Li<sub>4</sub>CaW<sub>3</sub>O<sub>12</sub> (P2/c) / PBEsol / Wulff-averaged surface energy 0.40 J m⁻² / area fraction of the dominant facet family in the Wulff shape 63 % / Wulff shape flatness 1.96 / elongation of the equilibrium crystal shape 1.14 / Wulff crystal sphericity 0.80 / nanoparticle formation energy (size 5 nm) -2.353 eV atom⁻¹
Ti<sub>2</sub>VSi<sub>2</sub> (P4/mbm) / r²SCAN / calculated energy band gap 0.0 eV
Pr<sub>2</sub>SeS<sub>2</sub> (I-42d) / HSE06+D3 / volume 24 Å^3/atom
MgAl<sub>4</sub>As<sub>4</sub>Te (P2<sub>1</sub>) / HSE06 / calculated direct band gap 2.54 eV
Cs5RbPtTe2 (Pm), (11-2) surface / r²SCAN+rVV10 / surface energy γ 0.3 J m⁻²
In<sub>5</sub>Os(BO<sub>3</sub>)<sub>6</sub> (P-3) / r²SCAN / volume 10 Å^3/atom
MAB phase Mo2AlB2 (Cmmm), interstitial H / LDA / binding energy of a single interstitial H atom 0.00 eV / V(host + one H atom) − V(host) 2.5 Å³ / change in total magnetization of the cell upon insertion of one H atom 0.00 μB
InGa3Sb3As (R3m) / HSE06 / calculated energy band gap 0.6 eV
Cs11NaMg2Ge16 (P21) / r²SCAN / volume 42 Å^3/atom
Ba<sub>8</sub>Hf<sub>6</sub>O<sub>19</sub> (P4/nmm) / r²SCAN / density ρ 7.63 g/cm^3 / energy relative to competing phases 10 meV per atom / cohesive energy of the solid 6.77 eV atom⁻¹ / N(E<sub>F</sub>) 0.02 per eV per atom
Ca4Bi2O (I4/mmm) / r²SCAN+rVV10 / formation enthalpy -1.8 eV atom⁻¹
TiVMoN3 (R3), (12-32) surface / PBEsol / surface energy γ 3.2 J m⁻²
Cu<sub>3</sub>Sc<sub>2</sub>AlO<sub>6</sub> (P6<sub>3</sub>22) / the study of doping limits (r²SCAN, against HSE06's band edges) / p-type doping limit above the VBM -0.88 eV / upper limit of the Fermi level under n-type doping, measured down from the CBM 2.24 eV
Be<sub>3</sub>Rh<sub>2</sub>I<sub>12</sub> (P622) / r²SCAN / net spin moment 0.0 Bohr magnetons per atom
Ag6(TeO6)(O2) (R-3) / r²SCAN / density ρ 7.20 g/cm^3 / energy relative to competing phases 42 meV per atom / cohesive energy of the solid 3.19 eV atom⁻¹
Ti2RuIr2GeSi (Cc), (110) surface / r²SCAN (remark: may be polar) / surface energy γ 2.2 J m⁻²